r2SCAN with the RPA's correction predicts that a neutral missing aluminum atom (v$_{Al}$) in ordered In$_{0.5}$Al$_{0.5}$N in Pna2$_1$ has a formation energy of a neutral Al vacancy including the random phase approximation correction of 10.39 eV.

r2SCAN with the RPA's correction gives a neutral Al vacancy in T2-MgAl2C2 in P-3m1 a formation energy of a neutral Al vacancy including the random phase approximation correction of 4.85 eV.